Simulation summary

With rev-vdW-DF2, we obtain for Ta_Hf (15-fold site) in Hf5AlSn2 (space group C2/c) (1 in 20) (remark: doubtful: it includes the strain energy of another functional's geometry) a ΔE_sub of 0.7 eV.
Calculations on Mo_Si in Ta2Si (space group I4/mcm) (1 in 8) with r2SCAN+rVV10+SOC yield a ΔE_sub of 3.3 eV.